DFT results

- HCl-covered GaAs(110) (8.9 HCl/nm², initially bare), periodic surface cell, 1.35 nm² in area: r2SCAN+rVV10 (remark: a rebuilt layer, which a real surface needn't reach; from a provisional projection) ⟨ICOHP⟩ of H–As bonds, added H bound to 1 As -6.24 eV, avg. H-As bond order from ICOBI, added H on 1 As 0.94